Computed values

iridium at the Σ19 (116)[1-10] symmetric tilt boundary of body-centered cubic Mo, Mo substitutional site, 0.9 Å off the boundary plane, 1 solute/0.61 nm² | r2SCAN (remark: this method missed its lab check) | segregation energy relative to a substitutional site in bulk Mo (negative = favorable segregation) -1.30 eV